{"formula": "Mg2ZnCdCl8", "sg": "P-1", "xc": "PBE+D3(BJ)", "remark": "doubtful", "directionally averaged hole effective mass (harmonic mean) [m0]": 1.388}
{"formula": "HfO₈Sn₂Zr", "sg": "P-1, No. 2", "xc": "GGA-PBE", "directionally averaged hole effective mass (harmonic mean) [m0]": 1.847, "energy of mixing ΔE_mix (reference states: HfZr₃O₈ and HfSn₃O₈, both in space group C2/m) [meV per atom]": 21.43}
{"formula": "SnSSe", "sg": "Cm", "xc": "PBE+D3(BJ)", "directionally averaged hole effective mass (harmonic mean) [m0]": 0.424}
{"formula": "AlAsO4", "sg": "P3121", "xc": "r2SCAN meta-GGA", "remark": "doubtful", "directionally averaged hole effective mass (harmonic mean) [m0]": 3.843}
{"formula": "GeHfO₈SiZr", "sg": "I-4, No. 82", "xc": "GGA-PBE", "remark": "doubtful", "directionally averaged hole effective mass (harmonic mean) [m0]": 1.528}
{"formula": "AlGa₃La₄O₁₂", "sg": "R-3, No. 148", "xc": "GGA-PBEsol", "remark": "doubtful", "directionally averaged hole effective mass (harmonic mean) [m0]": 1.702}
{"formula": "HfMgO₆SrTi", "sg": "Pmmm, No. 47", "xc": "GGA-PBEsol", "remark": "doubtful", "directionally averaged hole effective mass (harmonic mean) [m0]": 1.358}
{"formula": "Ge₅Si₃Sn₂", "sg": "C2, No. 5", "xc": "GGA-PBEsol", "directionally averaged hole effective mass (harmonic mean) [m0]": 0.083}
{"formula": "GaInSe₂", "sg": "P3m1, No. 156", "case": "sheet, 2 monolayers", "xc": "DFT-LDA", "directionally averaged hole effective mass (harmonic mean) [m0]": 1.889}
{"formula": "KO3Br", "sg": "R3m", "xc": "r²SCAN+D3(BJ)-ATM", "directionally averaged hole effective mass (harmonic mean) [m0]": 1.389}
{"formula": "MnO₄Ta", "sg": "C2/m, No. 12", "xc": "GGA-PBE", "remark": "doubtful: the gap is so narrow that the bands may be inverted", "directionally averaged hole effective mass (harmonic mean) [m0]": 4.913}
{"formula": "In₄SSe₃", "sg": "Pmn2₁, No. 31", "case": "sheet, 2 monolayers", "xc": "PBE+D3(BJ)", "remark": "doubtful", "directionally averaged hole effective mass (harmonic mean) [m0]": 2.544}